Computed values

BaSrAuBi [F-43m] by r²SCAN => calculated bandgap 0.7 eV
Ba2TbSbO6 [Fm-3m, No. 225] by HSE06 (remark: 4f levels left out) => calculated bandgap 5.9 eV